r²SCAN+SOC run on Ca₂PdIn in P4/mmm, (110)-oriented surface, 7.4 Å thin film finished: E_surf = 0.8 J/m^2
SevenNet-l3i5 (machine-learned potential) run on Mn₂Pd₄SnSb in R3̄m, point defect Co_{Mn}, site fraction 1/8 finished: substitutional energy = 0.6 eV
DFT-HSE06 run on W₅Mo₇ in P2/m, vanadium atom occupying a Mo lattice site (site 4 of 4), site fraction 1/14 finished: substitutional energy = -0.6 eV
r²SCAN+SOC run on CsHgBrI₂ in P2₁/m, (110)-oriented surface, 10.2 Å thin film (remark: doubtful: it includes the strain energy of another functional's geometry) finished: E_surf = 0.1 J/m^2
DFT-PBEsol run on Ga₂Al in P4/mmm, point defect In_{Ga}, site fraction 1/36 finished: substitutional energy = 0.2 eV
mBEEF run on CoNi5 in P2/m, (001) surface, 18.0 Å film finished: theoretical E_gap = 0.0 eV
vdW-DF-C09 run on AsS2, sheet finished: ionization potential = 5.5 eV
PET-OMat-S+D3(BJ) (machine-learned potential) run on In₂PBi in I4̄2d finished: atomic volume = 31 Å³/atom
DFT-HSE06 run on TiTaNiAu in P4mm, (110)-oriented surface, 4.5 Å thin film finished: D(E) averaged from about 0.2 eV below to about 0.2 eV above E_F = 0.454 states/eV per atom
MACE-MPA-0 (machine-learned potential) run on BaPd6Sb4 in P-6m2, Cd substituting for Sb (9-fold site), 1 in 12 finished: substitutional energy = 0.5 eV
DFT-HSE06 run on La₂Zn₄InGa₃ in P4̄m2, neutral point defect Znᵢ, 30-atom simulation cell finished: D(E) averaged from about 0.4 eV below to about 0.4 eV above E_F = 0.213 states/eV per atom
BLYP run on Sr₈Ca in I4/mmm, (001)-oriented surface, 11.8 Å thin film finished: D(E) averaged from about 0.2 eV below to about 0.2 eV above E_F = 1.310 states/eV per atom
DFT (LDA) run on Ni₃Al (trinickel aluminide) in Pmmn finished: D(E) averaged from about 0.2 eV below to about 0.2 eV above E_F = 1.212 states/eV per atom
DFT-r2SCAN run on FeZn₂ in Cmcm finished: atomic volume = 13 Å³/atom
DFT-HSE06 run on AlB2-type zirconium diboride, point defect Ru_{Zr}, site fraction 1/8 finished: D(E) averaged from about 0.4 eV below to about 0.4 eV above E_F = 0.201 states/eV per atom
r²SCAN+rVV10 run on CaAl₂O₄ (monocalcium aluminate) in P2₁/m, point defect Re_{Al} (site 1 of 2), site fraction 1/8 finished: theoretical width of the largest electronic gap close to E_F = 2.629 eV, theoretical gap between the highest occupied and lowest unoccupied levels = 1.152 eV